First-principles data

4H-SiC, Be–Ti defect pair (Be$_\text{Si}$–Ti$_\text{Si}$), 4H polytype, charge 0, spin 1, on the hexagonal site of Si and the quasi-cubic site of Si, about Cs symmetry, nucleus: Be with 4 C at 1.79 to 2.05 Å, part of the defect, 2.04 Å from the atom with the most spin
functional: PBEsol on HSE06 geometries
isotropic ⁹Be hyperfine coupling a: 1.70 MHz
axial ⁹Be hyperfine coupling b (A∥ = a + 2b): 0.50 MHz
quadrupole coupling eQVzz/h of ⁹Be: -1.07 MHz
net spin on the atom (in its Voronoi cell): 0.093 electrons

AlN, Be–Li defect pair (Be$_\text{Al}$–Li$_\text{Al}$), charge -1, spin 1, about C1 symmetry, nucleus: Be with 4 N at 1.78 to 1.84 Å, part of the defect, 1.78 Å from the atom with the most spin
functional: HSE06
isotropic ⁹Be hyperfine coupling a: 2.10 MHz
axial ⁹Be hyperfine coupling b (A∥ = a + 2b): -0.53 MHz
quadrupole coupling eQVzz/h of ⁹Be: 0.23 MHz
net spin on the atom (in its Voronoi cell): -0.006 electrons
net s spin on the atom (in its PAW sphere): -0.003 electrons
net p spin on the atom (in its PAW sphere): -0.006 electrons

cubic diamond (C), Be at a substitutional site, charge 0, spin 1, about Cs symmetry, nucleus: Be with 4 C at 1.61 to 1.74 Å, part of the defect, 1.74 Å from the atom with the most spin
functional: DD-PBE0 on HSE06 geometries
isotropic ⁹Be hyperfine coupling a: 2.33 MHz
axial ⁹Be hyperfine coupling b (A∥ = a + 2b): 1.81 MHz
quadrupole coupling eQVzz/h of ⁹Be: -1.76 MHz
net spin on the atom (in its Voronoi cell): 0.224 electrons

beta-Ga$_2$O$_3$, Be–vacancy defect pair (Be$_\text{Ga}$–Vac$_\text{O}$), charge 0, spin 1/2, on the Ga site with 4 O at a mean 1.84 Å and the O site with 3 Ga at a mean 1.91 Å, about Cs symmetry, nucleus: Be with 3 O at 1.56 to 1.59 Å, part of the defect, 3.9 Å from the atom with the most spin
functional: PBEsol on HSE06 geometries
remark: this charge is never the stable one
isotropic ⁹Be hyperfine coupling a: -0.45 MHz
axial ⁹Be hyperfine coupling b (A∥ = a + 2b): -0.25 MHz
quadrupole coupling eQVzz/h of ⁹Be: 2.00 MHz
net spin on the atom (in its Voronoi cell): 0.028 electrons